DFT results

bare hexagonal La<sub>2</sub>O<sub>3</sub>(0001), ordered monolayer of the sulfonic acid C8H18O3S (R-SO3H → RSO3* + H*, R = octyl, H* on a surface anion), 2.99 × 10¹⁴ molecules/cm², 2 per cell by rev-vdW-DF2 (remark: this kind of calculation missed its lab check; such tilts were far too large; includes a rearrangement of the surface) → mean chain tilt from the substrate normal 58.5 degrees
(111) face of bare rhodium, ordered monolayer of the carboxylic acid C7HF5O2 (R-COOH → RCOO* + ½ H2, R = pentafluorophenyl), 4.02 × 10¹⁴ molecules/cm², 2 per cell by rev-vdW-DF2 (remark: this kind of calculation missed its lab check; such tilts were far too large) → mean chain tilt from the substrate normal 4.5 degrees
(111) face of bare silver, ordered monolayer of the thiol C6HF5S (R-SH → RS* + ½ H2, R = pentafluorophenyl), 3.47 × 10¹⁴ molecules/cm², 2 per cell by rev-vdW-DF2 (remark: this kind of calculation missed its lab check; without the metal adatoms that real thiolates bind; such tilts were far too large) → mean chain tilt from the substrate normal 38 degrees
unmodified AlN (10-10) surface, ordered monolayer of the alcohol C12H26O (R-OH → RO* + H*, R = dodecyl, H* on a surface anion), 2.59 × 10¹⁴ molecules/cm², 2 per cell by rev-vdW-DF2 (remark: this kind of calculation missed its lab check; such tilts were far too large) → mean chain tilt from the substrate normal 63.5 degrees
bare m-HfO<sub>2</sub>(001) surface, ordered monolayer of the phosphonic acid C6H2F5O3P (R-PO(OH)2 → RPO3H* + H*, R = pentafluorophenyl, H* on a surface anion), 3.79 × 10¹⁴ molecules/cm², 2 per cell by rev-vdW-DF2 (remark: this kind of calculation missed its lab check; such tilts were far too large; protons moved, so the layer isn't quite the equation's product; includes a rearrangement of the surface) → mean chain tilt from the substrate normal 22.5 degrees
(100) face of bare copper, ordered monolayer of the thiol C7H8S (R-SH → RS* + ½ H2, R = benzyl), 3.94 × 10¹⁴ molecules/cm², 2 per cell by rev-vdW-DF2 (remark: this kind of calculation missed its lab check; without the metal adatoms that real thiolates bind; such tilts were far too large) → mean chain tilt from the substrate normal 55 degrees
α-quartz SiO<sub>2</sub>(0001) slab with a geminal hydroxyl coverage of 9.7 OH/nm², ordered monolayer of the aminosilane C10H16F9NSi (O-H* + R-SiMe2(NMe2) → O-SiMe2R* + HNMe2, R = 1H,1H,2H,2H-perfluorohexyl), 2.44 × 10¹⁴ molecules/cm², 2 per cell by rev-vdW-DF2 (remark: this kind of calculation missed its lab check; such tilts were far too large) → mean chain tilt from the substrate normal 29 degrees
uncoated rutile-phase TiO<sub>2</sub>(110), ordered monolayer of the thiol C11H24OS (R-SH → RS* + H*, R = 11-hydroxyundecyl, H* on a surface anion), 5.23 × 10¹⁴ molecules/cm², 2 per cell by rev-vdW-DF2 (remark: this kind of calculation missed its lab check; sensitive to the slab's thickness; such tilts were far too large; not every molecule is bonded to the surface; protons moved, so the layer isn't quite the equation's product) → mean chain tilt from the substrate normal 28 degrees